{"compound": "platinum(II) sulfide (PtS)", "space_group": "P4₂/m", "system": "Ca dopant on a Pt site (site 1 of 3), sublattice concentration 1/16", "method": "HSE06", "theoretical widest gap near the Fermi level [eV]": 0.996, "theoretical gap between filled and empty levels [eV]": 0.996, "experiment": "undoped PtS (P42/mmc): optical gap = 0.8 eV (300 K, direct)"}
{"compound": "Ta₂TiC₂Si", "space_group": "I4mm", "system": "neutral Ti vacancy, 30-atom supercell, referenced to the pure elements", "method": "PBEsol", "defect formation energy [eV]": 6.50}
{"compound": "Cu2In2Sb", "space_group": "C2/m", "system": "(100) surface, 8.6 Å film", "method": "r²SCAN", "work function [eV]": 4.10}
{"compound": "O1-NiO2", "space_group": "P-3m1", "method": "M06-HF", "theoretical widest gap near the Fermi level [eV]": 9.067, "theoretical gap between filled and empty levels [eV]": 9.067}
{"compound": "(001) GdP₅ surface", "space_group": "P2₁/m", "system": "slab thickness = 15.5 Å", "method": "TASK", "remark": "doubtful: the cells may differ in a second way, such as a distortion that only some of them made, so their differences needn't come from the stated change", "net moment [μB per atom]": 1.17}
{"compound": "In5Al2SiSb6", "space_group": "P1", "system": "middle pair", "method": "HSE06", "remark": "doubtful: it includes the strain energy of another functional's geometry", "interaction energy of the pair (negative for attraction) [eV]": 0.158}
{"compound": "Zr4MnRh3", "space_group": "P4/mmm", "system": "Hf substituting for Zr (8-fold site), 1 in 16", "method": "BEEF-vdW", "remark": "doubtful: it includes the strain energy of another functional's geometry", "substitution energy [eV]": -0.19}
{"compound": "CdHgZn₂Te₄", "space_group": "Pm", "method": "HSE12", "theoretical band gap [eV]": 1.64}
{"compound": "PtGaAl₄", "space_group": "Fddd", "system": "neutral interstitial Pt, 24-atom supercell, referenced to the pure elements", "method": "WC", "remark": "doubtful: it includes the strain energy of another functional's geometry", "defect formation energy [eV]": -0.69}
{"compound": "MgCd₅Y₃Ag₃", "space_group": "Imm2", "method": "HSE06", "volume [Å³ per atom]": 22.0}
{"compound": "Ca3CoMnO6", "space_group": "R-3c", "system": "neutral O vacancy, 44-atom cell, from the pure elements", "method": "r²SCAN", "remark": "doubtful: the cells may differ in a second way, such as a distortion that only some of them made, so their differences needn't come from the stated change", "defect formation energy [eV]": 2.55}
{"compound": "Zr₃CoPtNiAl₃", "space_group": "P3", "system": "neutral Zr vacancy, 27-atom supercell", "method": "r²SCAN", "mean outward shift of the defect site's first shell of neighbours [Å]": -0.071, "largest shift of a host atom [Å]": 0.468}